DFT results

aqueous cleavage of the Si-O bond of Si(OH)2-O in the ring Si(OH)2O(Si(OH)2O) (a cluster model of strained SiO2) by H3PO4, 3 additional explicit water molecules, 1 M etchant, associative mechanism
functional: r2SCAN-D4/SMD//B3LYP-D4
remark: this method missed its lab check
G_rel of the reactant complex (RC) at 25 °C, with the infinitely separated reactants set to zero: 4.5 kJ mol⁻¹
free-energy difference at 25 °C (first intermediate, an adduct, minus separated reactants): -8.1 kJ mol⁻¹
free energy of the hydrogen-transfer transition state TS2 with respect to the isolated reactants at 25 °C: -4.8 kJ mol⁻¹
Gibbs free energy of the second intermediate (adduct) relative to the separated reactants at 25 °C: 1.5 kJ mol⁻¹
Gibbs free energy at 25 °C of the 3rd activated complex (Si-O bond scission plus 3 hydrogen transfers) minus that of the isolated reactants: 1.9 kJ mol⁻¹
ΔGPC relative to isolated reactants (T = 25 °C): -80.1 kJ mol⁻¹

oxidation of the Ge–Si bond in Ge(OSiH₃)₃-SiH₃ (a cluster model of native-oxide-covered SiGe) by aqueous peracetic acid, 3 more waters included explicitly, 1 mol dm⁻³ etchant, oxidation proceeds stepwise
functional: ωB97M-V/SMD//B3LYP-D4
remark: this method missed its lab check
G_rel of the reactant complex (RC) at 25 °C, with the infinitely separated reactants set to zero: 19.0 kJ mol⁻¹
G_rel of the first intermediate (uncleaved bond) at 25 °C, referenced to the free reactants: 19.0 kJ mol⁻¹
Gibbs free energy ΔG at 25 °C of the second transition state, in which the Ge–Si bond breaks and H is transferred, referenced to infinitely separated reactants: 24.4 kJ mol⁻¹
ΔG(separated reactants → intermediate 2) at 25 °C (bond cleavage with no replacement): -8.4 kJ mol⁻¹
Gibbs energy of the third transition state relative to the separated reactants (2 Ge-O bonds form and O-O breaks, 25 °C): 47.8 kJ/mol
ΔGPC relative to isolated reactants (T = 25 °C): -421.3 kJ mol⁻¹

In–As bond cleavage in In(OH)₂(H₂O)-AsH₂ (a cluster model of InAs) by OH⁻ in aqueous solution, 3 extra explicit H2O, [etchant] = 1 M, hydrolysis pathway
functional: r2SCAN-D4/SMD//B3LYP-D4
remark: this method missed its lab check; includes the metal's uptake of water; the metal may hold too few waters
G_rel of the reactant complex (RC) at 25 °C, with the infinitely separated reactants set to zero: -42.3 kJ mol⁻¹
Gibbs energy of the intermediate relative to the separated reactants (with the bond broken and no new group other than water on the metal, 25 °C): 55.2 kJ/mol
free energy of the hydrogen-transfer transition state TS2 with respect to the isolated reactants at 25 °C: 57.1 kJ mol⁻¹
ΔGPC relative to isolated reactants (T = 25 °C): 11.0 kJ mol⁻¹

the aqueous cleavage of the Si-Si bond of Si(SiH3)2F-SiH3 (a cluster model of silicon) by OH⁻, 3 further explicit waters, etchant at 1 mol/L, associative path
functional: ωB97M-V/SMD//B3LYP-D4
remark: this method missed its lab check
G_rel of the reactant complex (RC) at 25 °C, with the infinitely separated reactants set to zero: 16.3 kJ mol⁻¹
free-energy difference at 25 °C (first intermediate, an adduct, minus separated reactants): -14.5 kJ mol⁻¹
Gibbs free energy of the second intermediate (bond cleaved, new group on the central atom) relative to the separated reactants at 25 °C: 3.8 kJ mol⁻¹
ΔG(TS3, H transfer) vs. separated reactants at 25 °C: 5.7 kJ mol⁻¹
ΔGPC relative to isolated reactants (T = 25 °C): -107.2 kJ mol⁻¹

the aqueous cleavage of the Si-O bond of Si(OSi(OH)3)2(OH)-OSi(OH)3 (a cluster model of SiO2) by F⁻, 3 further explicit waters, etchant at 1 mol/L, associative path
functional: LC-ωPBE-D3(BJ)/SMD//B3LYP-D4
remark: this method missed its lab check
G_rel of the reactant complex (RC) at 25 °C, with the infinitely separated reactants set to zero: -3.0 kJ mol⁻¹
G(TS1) − G(separated reactants) for Si–F formation at 25 °C: 40.7 kJ mol⁻¹
relative Gibbs energy of the intermediate adduct (25 °C, separated reactants taken as zero): 31.2 kJ mol⁻¹
ΔG of TS2 vs. separated reactants (Si–O cleavage, 25 °C): 64.2 kJ mol⁻¹
ΔGPC relative to isolated reactants (T = 25 °C): 25.7 kJ mol⁻¹

aqueous-phase hydrolysis of the Si-Sn linkage by water in the SiH₃-SnH₃ cluster representing SiGeSn, model with 3 extra explicit waters, reacting directly in pure water without forming an adduct
functional: ωB97M-V/SMD//B3LYP-D4
remark: this method missed its lab check
G_rel of the reactant complex (RC) at 25 °C, with the infinitely separated reactants set to zero: 21.4 kJ mol⁻¹
Gibbs free energy of the first transition state (Si–O formation, Si–Sn cleavage and H transfer) relative to the separated reactants at 25 °C: 76.5 kJ mol⁻¹
Gibbs free energy of the intermediate (bond cleaved, new group on the central atom) relative to the separated reactants at 25 °C: 60.6 kJ mol⁻¹
free energy of the second transition state (2 hydrogen transfers) with respect to the isolated reactants at 25 °C: 70.3 kJ mol⁻¹
ΔGPC relative to isolated reactants (T = 25 °C): -34.7 kJ mol⁻¹

F⁻-induced Si–N bond scission in the SiCN model cluster Si(OH)₃-N(CH₃)₂ in water, 3 additional explicit water molecules, 1 M etchant, associative mechanism
functional: ωB97M-V/C-PCM//B3LYP-D4
remark: this method missed its lab check
G_rel of the reactant complex (RC) at 25 °C, with the infinitely separated reactants set to zero: 20.0 kJ mol⁻¹
G(TS1) − G(separated reactants) for Si–F formation at 25 °C: 51.8 kJ mol⁻¹
relative Gibbs energy of the intermediate adduct (25 °C, separated reactants taken as zero): 4.2 kJ mol⁻¹
ΔG of TS2 vs. separated reactants (Si–N cleavage, 25 °C): 7.5 kJ mol⁻¹
ΔGPC relative to isolated reactants (T = 25 °C): -8.5 kJ mol⁻¹

the aqueous cleavage of the Ge-O bond of Ge(OH)3-OH by H3PO4, 3 further explicit waters, etchant at 1 mol/L, associative path
functional: LC-ωPBE-D3(BJ)/SMD//B3LYP-D4
remark: this method missed its lab check
G_rel of the reactant complex (RC) at 25 °C, with the infinitely separated reactants set to zero: 16.7 kJ mol⁻¹
ΔG at 25 °C from the separated reactants to the first transition state (Ge–O bond formation with hydrogen transfer): 39.6 kJ mol⁻¹
free-energy difference at 25 °C (first intermediate, an adduct, minus separated reactants): 34.1 kJ mol⁻¹
Gibbs free energy of the second intermediate (adduct) relative to the separated reactants at 25 °C: 31.6 kJ mol⁻¹
ΔG of TS2 vs. separated reactants (Ge–O cleavage, 25 °C): 33.1 kJ mol⁻¹
ΔGPC relative to isolated reactants (T = 25 °C): 15.1 kJ mol⁻¹

breaking of the Si–O bond in the SiO₂ model compound Si(OSiH₃)F₂-OSiH₃ by ethanoic acid under aqueous conditions, 3 additional explicit water molecules, 1 M etchant, associative mechanism
functional: LC-ωPBE-D3(BJ)/SMD//B3LYP-D4
remark: this method missed its lab check
G_rel of the reactant complex (RC) at 25 °C, with the infinitely separated reactants set to zero: 29.5 kJ mol⁻¹
relative Gibbs energy of the intermediate adduct (25 °C, separated reactants taken as zero): 50.0 kJ mol⁻¹
ΔG(TS2, Si–O cleavage + 2 H transfers) vs. separated reactants at 25 °C: 82.4 kJ mol⁻¹
ΔGPC relative to isolated reactants (T = 25 °C): 61.8 kJ mol⁻¹

aqueous cleavage of the Si-F bond of Si(OH)3-F by water (helped by NH4⁺), 3 additional explicit water molecules, 1 M etchant, associative mechanism
functional: LC-ωPBE-D3(BJ)/SMD//B3LYP-D4
remark: this method missed its lab check
G_rel of the reactant complex (RC) at 25 °C, with the infinitely separated reactants set to zero: 15.7 kJ mol⁻¹
G(TS1) − G(separated reactants) for Si–O formation at 25 °C: 45.4 kJ mol⁻¹
free-energy difference at 25 °C (first intermediate, an adduct, minus separated reactants): 39.4 kJ mol⁻¹
Gibbs free energy of the second intermediate (adduct) relative to the separated reactants at 25 °C: 46.3 kJ mol⁻¹
Gibbs free energy at 25 °C of the 3rd activated complex (Si-F bond scission plus 2 hydrogen transfers) minus that of the isolated reactants: 73.8 kJ mol⁻¹
ΔGPC relative to isolated reactants (T = 25 °C): 34.6 kJ mol⁻¹

aqueous cleavage of the Si-Si bond of SiH2(OH)-SiH2CH3 (a cluster model of carbon-doped silicon) by HF, 3 additional explicit water molecules, 1 M etchant, associative mechanism
functional: DLPNO-CCSD(T)/CBS//B3LYP-D4 plus ωB97M-V/SMD solvation
remark: this method missed its lab check
G_rel of the reactant complex (RC) at 25 °C, with the infinitely separated reactants set to zero: 24.3 kJ mol⁻¹
relative Gibbs energy of the intermediate adduct (25 °C, separated reactants taken as zero): 76.9 kJ mol⁻¹
ΔG‡ measured from the separated reactants at 25 °C (TS2: Si–Si scission and H transfer): 114.9 kJ mol⁻¹
ΔGPC relative to isolated reactants (T = 25 °C): -102.3 kJ mol⁻¹

the aqueous cleavage of the Si-C bond of Si(OH)3-CH2SiH3 (a cluster model of SiC or SiCO) by HF, 3 further explicit waters, etchant at 1 mol/L, dissociative path
functional: r2SCAN-D4/SMD//B3LYP-D4
remark: this method missed its lab check
G_rel of the reactant complex (RC) at 25 °C, with the infinitely separated reactants set to zero: 9.6 kJ mol⁻¹
Gibbs free energy of the first transition state (H transfer) relative to the separated reactants at 25 °C: 136.4 kJ mol⁻¹
G_rel of the first intermediate (uncleaved bond) at 25 °C, referenced to the free reactants: 137.4 kJ mol⁻¹
ΔG(separated reactants → intermediate 2) at 25 °C (bond cleavage with no replacement): 99.2 kJ mol⁻¹
ΔGPC relative to isolated reactants (T = 25 °C): -86.5 kJ mol⁻¹

the aqueous cleavage of the Si-N bond of Si(OH)2F-NHSiH3 (a cluster model of silicon nitride) by F⁻, 3 further explicit waters, etchant at 1 mol/L, associative path
functional: LC-ωPBE-D3(BJ)/SMD//B3LYP-D4
remark: this method missed its lab check
G_rel of the reactant complex (RC) at 25 °C, with the infinitely separated reactants set to zero: 17.5 kJ mol⁻¹
G(TS1) − G(separated reactants) for Si–F formation at 25 °C: 29.3 kJ mol⁻¹
free-energy difference at 25 °C (first intermediate, an adduct, minus separated reactants): 8.5 kJ mol⁻¹
free energy of the hydrogen-transfer transition state TS2 with respect to the isolated reactants at 25 °C: 61.0 kJ mol⁻¹
Gibbs free energy of the second intermediate (adduct) relative to the separated reactants at 25 °C: 54.7 kJ mol⁻¹
Gibbs free energy change for forming the third intermediate (adduct) from the isolated reactants at 25 °C: 34.6 kJ mol⁻¹

B–N bond cleavage in B(OH)₂-NHSiH₃ (a cluster model of SiBN) by HF₂⁻ in aqueous solution, 3 additional explicit water molecules, 1 M etchant, associative mechanism
functional: PBE0-D3(BJ)/SMD//B3LYP-D4
remark: this method missed its lab check
G_rel of the reactant complex (RC) at 25 °C, with the infinitely separated reactants set to zero: 18.7 kJ mol⁻¹
ΔG at 25 °C from the separated reactants to the first transition state (B–F bond formation with hydrogen transfer): 71.9 kJ mol⁻¹
free-energy difference at 25 °C (first intermediate, an adduct, minus separated reactants): 41.9 kJ mol⁻¹
free energy of the second transition state (2 hydrogen transfers) with respect to the isolated reactants at 25 °C: 56.6 kJ mol⁻¹
Gibbs free energy of the second intermediate (adduct) relative to the separated reactants at 25 °C: 8.1 kJ mol⁻¹
ΔG(TS3, B–N cleavage) vs. separated reactants at 25 °C: 29.9 kJ mol⁻¹

aqueous-phase hydrolysis of the Si-O linkage by water in the Si(OSiH₃)F₂-OSiH₃ cluster representing SiO₂, associative mechanism, in pure water, 3 extra water molecules treated explicitly
functional: ωB97M-V/SMD//B3LYP-D4
remark: this method missed its lab check
G_rel of the reactant complex (RC) at 25 °C, with the infinitely separated reactants set to zero: 23.1 kJ mol⁻¹
G(TS1) − G(separated reactants) for Si–O formation at 25 °C: 38.6 kJ mol⁻¹
free-energy difference at 25 °C (first intermediate, an adduct, minus separated reactants): 25.6 kJ mol⁻¹
Gibbs free energy of the second intermediate (adduct) relative to the separated reactants at 25 °C: 34.2 kJ mol⁻¹
ΔG(TS3, H transfer) vs. separated reactants at 25 °C: 42.6 kJ mol⁻¹
Gibbs free energy change for forming the third intermediate (adduct) from the isolated reactants at 25 °C: 41.1 kJ mol⁻¹

H₃O⁺-mediated Ga–As bond hydrolysis in Ga(OH)₂(H₂O)–AsH₂ (GaAs cluster model) in aqueous solution, 1 further explicit water, etchant at 1 mol/L, hydrolysis
functional: PBE0-D3(BJ)/SMD//B3LYP-D4
remark: this method missed its lab check; includes the metal's uptake of water; the metal may hold too few waters; with so few waters the separated reactants lie too high, so the etchant seems too reactive
G_rel of the reactant complex (RC) at 25 °C, with the infinitely separated reactants set to zero: -26.6 kJ mol⁻¹
Gibbs free energy of the first transition state (H transfer) relative to the separated reactants at 25 °C: 35.1 kJ mol⁻¹
Gibbs free energy of the intermediate (bond intact, no new ligand other than water on the metal) relative to the separated reactants at 25 °C: -4.9 kJ mol⁻¹
ΔGPC relative to isolated reactants (T = 25 °C): 6.8 kJ mol⁻¹

HF₂⁻-induced splitting of the Si–N bond of the water-solvated silicon nitride cluster Si(NHSiH₃)₂F-NHSiH₃, 3 additional explicit water molecules, 1 M etchant, associative mechanism
functional: DLPNO-CCSD(T)/CBS//B3LYP-D4 plus ωB97M-V/SMD solvation
remark: this method missed its lab check
G_rel of the reactant complex (RC) at 25 °C, with the infinitely separated reactants set to zero: 25.1 kJ mol⁻¹
G(TS1) − G(separated reactants) for Si–F formation at 25 °C: 44.0 kJ mol⁻¹
free-energy difference at 25 °C (first intermediate, an adduct, minus separated reactants): 15.4 kJ mol⁻¹
free energy of the second transition state (2 hydrogen transfers) with respect to the isolated reactants at 25 °C: 38.7 kJ mol⁻¹
Gibbs free energy of the second intermediate (adduct) relative to the separated reactants at 25 °C: 0.4 kJ mol⁻¹
ΔG(TS3, Si–N cleavage) vs. separated reactants at 25 °C: 11.2 kJ mol⁻¹

aqueous cleavage of the Ti-N bond of Ti(OH)3-NH2 (a cluster model of the oxidised surface of a nitride of Ti) by HO2⁻ (keeping its O-O bond), 3 additional explicit water molecules, 1 M etchant, pathway in which the metal first binds the incoming group
functional: r2SCAN-D4/SMD//B3LYP-D4
remark: this method missed its lab check; includes the metal's uptake of water; the metal may hold too few waters
G_rel of the reactant complex (RC) at 25 °C, with the infinitely separated reactants set to zero: -44.1 kJ mol⁻¹
G(TS1) − G(separated reactants) for Ti–O formation at 25 °C: -8.5 kJ mol⁻¹
intermediate free energy referenced to the free reactants (bond not yet broken, entering group other than water bonded to the metal, 25 °C): -52.4 kJ mol⁻¹
ΔG of TS2 vs. separated reactants (Ti–N cleavage, 25 °C): -36.8 kJ mol⁻¹
ΔGPC relative to isolated reactants (T = 25 °C): -84.0 kJ mol⁻¹

reaction of H₃PO₄ with Ga(OH)₂(H₂O)–PH₂ (model compound for GaP) that cleaves the Ga–P linkage in aqueous solution, 3 additional explicit water molecules, 1 M etchant, pathway in which the metal first binds the incoming group
functional: ωB97M-V/C-PCM//B3LYP-D4
remark: this method missed its lab check; includes the metal's uptake of water; the metal may hold too few waters
G_rel of the reactant complex (RC) at 25 °C, with the infinitely separated reactants set to zero: -24.8 kJ mol⁻¹
G(TS1) − G(separated reactants) for Ga–O formation at 25 °C: 3.4 kJ mol⁻¹
ΔG of the first intermediate (bond unbroken, new non-aqua ligand on the metal) vs. separated reactants at 25 °C: -49.7 kJ mol⁻¹
free energy of the second transition state (2 hydrogen transfers) with respect to the isolated reactants at 25 °C: 35.1 kJ mol⁻¹
Gibbs free energy change at 25 °C from the separated reactants to the second intermediate, with the bond intact and a new non-water ligand on the metal center: -26.5 kJ mol⁻¹
ΔGPC relative to isolated reactants (T = 25 °C): -43.9 kJ mol⁻¹

Si–C bond cleavage by aqueous HF₂⁻ in the low-k organosilicate cluster model SiF₃-CH₃, 6 additional explicit water molecules, 1 M etchant, associative mechanism
functional: PBE0-D3(BJ)/SMD//B3LYP-D4
remark: this method missed its lab check
G_rel of the reactant complex (RC) at 25 °C, with the infinitely separated reactants set to zero: 33.9 kJ mol⁻¹
free-energy difference at 25 °C (first intermediate, an adduct, minus separated reactants): 10.3 kJ mol⁻¹
free energy of the Si–F bond-forming/H-transfer transition state TS2 at 25 °C relative to the reactants at infinite separation: 42.4 kJ mol⁻¹
Gibbs free energy of the second intermediate (adduct) relative to the separated reactants at 25 °C: 32.1 kJ mol⁻¹
Gibbs energy of the third transition state relative to the separated reactants (Si-C breaks and H transfer, 25 °C): 115.0 kJ/mol
ΔGPC relative to isolated reactants (T = 25 °C): -80.7 kJ mol⁻¹

F⁻-induced Si–O bond scission in the SiO₂ model cluster Si(OH)₃-OSiH₃ in water, 2 additional explicit water molecules, 1 M etchant, associative mechanism
functional: PBE0-D3(BJ)/SMD//B3LYP-D4
remark: this method missed its lab check
G_rel of the reactant complex (RC) at 25 °C, with the infinitely separated reactants set to zero: -7.2 kJ mol⁻¹
G(TS1) − G(separated reactants) for Si–F formation at 25 °C: 28.2 kJ mol⁻¹
relative Gibbs energy of the intermediate adduct (25 °C, separated reactants taken as zero): 14.4 kJ mol⁻¹
ΔG of TS2 vs. separated reactants (Si–O cleavage, 25 °C): 44.1 kJ mol⁻¹
ΔGPC relative to isolated reactants (T = 25 °C): 7.2 kJ mol⁻¹

aqueous hydrolysis of the Si-N bond of Si(OH)₃-NH₂ (Si3N4 cluster model) assisted by F⁻, 3 additional explicit water molecules, 1 M etchant, associative mechanism
functional: DLPNO-CCSD(T)/CBS//B3LYP-D4 plus ωB97M-V/SMD solvation
remark: this method missed its lab check
G_rel of the reactant complex (RC) at 25 °C, with the infinitely separated reactants set to zero: 15.9 kJ mol⁻¹
G(TS1) − G(separated reactants) for Si–O formation at 25 °C: 60.7 kJ mol⁻¹
relative Gibbs energy of the intermediate adduct (25 °C, separated reactants taken as zero): 56.1 kJ mol⁻¹
Gibbs free energy ΔG at 25 °C of the second transition state, in which the Si–N bond breaks and H is transferred, referenced to infinitely separated reactants: 61.2 kJ mol⁻¹
ΔGPC relative to isolated reactants (T = 25 °C): -31.2 kJ mol⁻¹

aqueous oxidation of the Si-H bond of Si(OSiH3)2(SiH3)-H (a cluster model of silicon's native oxide) by H2O2, 3 more waters included explicitly, 1 mol dm⁻³ etchant, oxidation proceeds stepwise
functional: LC-ωPBE-D3(BJ)/SMD//B3LYP-D4
remark: this method missed its lab check
G_rel of the reactant complex (RC) at 25 °C, with the infinitely separated reactants set to zero: 36.7 kJ mol⁻¹
relative Gibbs energy of the intermediate adduct (25 °C, separated reactants taken as zero): 80.7 kJ mol⁻¹
Gibbs free energy of TS2 (H–O formation, Si–H and O–O cleavage, H transfer) relative to the separated reactants at 25 °C: 132.3 kJ mol⁻¹
ΔGPC relative to isolated reactants (T = 25 °C): -434.4 kJ mol⁻¹

OH⁻-induced splitting of the Si–N bond of the water-solvated silicon nitride cluster SiF₃-NHSiH₃, 3 additional explicit water molecules, 1 M etchant, associative mechanism
functional: ωB97M-V/SMD//B3LYP-D4
remark: this method missed its lab check
G_rel of the reactant complex (RC) at 25 °C, with the infinitely separated reactants set to zero: 6.5 kJ mol⁻¹
ΔG at 25 °C from the separated reactants to the first transition state (Si–O bond formation with hydrogen transfer): 34.0 kJ mol⁻¹
free-energy difference at 25 °C (first intermediate, an adduct, minus separated reactants): -76.9 kJ mol⁻¹
free energy of the hydrogen-transfer transition state TS2 with respect to the isolated reactants at 25 °C: -12.5 kJ mol⁻¹
Gibbs free energy of the second intermediate (adduct) relative to the separated reactants at 25 °C: -18.7 kJ mol⁻¹
Gibbs free energy change for forming the third intermediate (adduct) from the isolated reactants at 25 °C: -43.1 kJ mol⁻¹